Computed values

rock-salt PbSe in Fm-3m, Ba on Pb's site / r2SCAN+rVV10 with HSE06 band edges (remark: this method missed its lab check) / only stable charge state q 0.00 e
cubic BAs in F-43m, K in an interstitial position (Kᵢ) / HSE06 (remark: the carriers may be the host's own; a lower state may be missing; a further charge may be stable; this method missed its lab check) / only stable charge state q 1 e
tetragonal PbTiO3 in P4mm, Er on Ti's site / r2SCAN with HSE06 band edges (remark: a further charge may be stable; this method missed its lab check) / only stable charge state q -1 e
MgZn7Se8 in F-43m, Co on Mg's site, an ordered alloy / DD-RSH-CAM (remark: this method missed its lab check) / only stable charge state q 0.00 e
3R-MoS₂, Ar in an interstitial position (Arᵢ) / HSE06 (remark: a lower state may be missing; this method missed its lab check) / only stable charge state q 0.00 e
cubic CdS in F-43m, Sr-for-Cd substitution (Sr_Cd) / r2SCAN with HSE06 band edges / only stable charge state q 0.00 e
ZnTe, Sr-for-Zn substitution (Sr_Zn) / r2SCAN+rVV10 with HSE06 band edges (remark: a further charge may be stable) / only stable charge state q 0.00 e
AlGaSb₂ in P-4m2, Ar in an interstitial position (Arᵢ), ordered phase of the alloy / DD-RSH-CAM (remark: a lower state may be missing; this method missed its lab check) / only stable charge state q 0.00 e
In3AlAs4 in P-43m, Er on In's site, an ordered alloy / DD-RSH-CAM / only stable charge state q 0.00 e
AlGa₇As₈ in F-43m, Sc-for-Al substitution (Sc_Al), ordered phase of the alloy / HSE06 / only stable charge state q 0.00 e
Al₃GaP₄ in P-43m, As-for-P substitution (As_P), ordered phase of the alloy / r2SCAN with HSE06 band edges / only stable charge state q 0.00 e
AlInP₂ in P-4m2, La-for-Al substitution (La_Al) / HSE06 / only stable charge state q 0.00 e